DFT results

bare Cu(111), ordered monolayer of the thiol C11H24OS (R-SH → RS* + ½ H2, R = 11-hydroxyundecyl), 4.55 molecules per nm², 1 per cell
functional: rev-vdW-DF2
remark: without the metal adatoms that real thiolates bind
number of gauche defects in the tails: 0 per cell
average number of molecule–surface bonds: 2 per molecule
average S(molecule)–Cu(surface) bond distance: 2.29 angstrom